Q: What does HSE06 give for a Si vacancy neighboring a B substitutional on Si (V_Si–B_Si) in 4H-SiC (remark: B_Si–v_Si(0) can rearrange into a lower defect; B_Si–v_Si can rearrange into a lower defect; v_Si can rearrange into a lower defect)?
A: The pair binding energy (Fermi level at the valence band maximum, isolated defects minus complex) is 0.94 eV and the pair binding energy (neutral pair from neutral constituents, isolated defects minus complex) is 0.94 eV.